Simulation summary

Crystal; Symmetry; Functional; Theoretical smallest valence-to-conduction band separation at the same k-point [eV]
CsC4O3N2H4Br; P2_1/c; DFT-HSE06; 4.44